Calculated properties

With r2SCAN+rVV10, we obtain for the reaction HfCl4 → HfCl3* + Cl* at a full inhibitor layer of acetic acid (bound by AcOH → C2H3O2* + ½ H2; 7.6 per nm²), less one molecule per cell, on bare Ru(0001) (1.57 nm² cell) (remark: the inhibitors move aside, over an unknown barrier) a Bader charge of the reacting Ru atom at the transition state of 0.05 e, a Bader charge of the reacting Hf atom at the transition state of 2.55 e and a Bader charge of the reacting Cl atom at the transition state of -0.53 e.